Calculated properties

We ran DFT (PBE) on the B2 GaCo(110) surface (Pm-3m, no. 221) (slab thickness = 8.2 Å) and found that its density of states within about 0.2 eV of the Fermi level is 0.814 states/eV per atom.

We ran DFT (PBE) on substitutional Sn on the Ga site in A15 Nb3Ga (1/8 substitution) and found that its substitution energy is 0.19 eV.